formula  space group  case  method  computed widest gap near the Fermi level [eV]  computed gap between filled and empty levels [eV]  net spin moment of the cell [μB]  largest spin moment on one atom [μB]
BaSi4O9  P-6c2  Sb substituting for Si (6-fold site), 1 in 8  DFT-HSE06  3.054  1.231  1  0.410